Calculated properties

crystal, space group, system, theory, specific surface energy [J/m2]
Si4C3Ge, Cm, "(010) surface, 6.4 Å film", CHGNet 0.3.0 (machine-learned potential), 1.16
CdZnS2, P3m1, "(11-20) surface, 5.9 Å film", PET-MAD-S 1.6 (machine-learned potential), 0.44
orthorhombic C1 Ge1 Si2(100) slab, Pmn2_1, 5.1 Å thick layer, DFT-PBEsol, 1.41
tetragonal S2 Se2 Te1 Zn5(100) slab, I-4m2, 6.1 Å thick layer, SevenNet-l3i5+D3(BJ) (machine-learned potential), 0.60
delta-TiN(110) slab, -, 9.0 Å thick layer, DFT-PBE, 2.59
tetragonal Ge1 O4 Th1(001) slab, I4_1/a, 14.3 Å thick layer, MACE-MPA-0+D3(BJ) (machine-learned potential), 1.12
BN, F-43m, "(110) surface, 12.8 Å film", MACE-MPA-0 (machine-learned potential), 2.86
orthorhombic As1 Ga1 In2 Sb2(010) slab, Imm2, 6.7 Å thick layer, MACE-MPA-0 (machine-learned potential), 0.39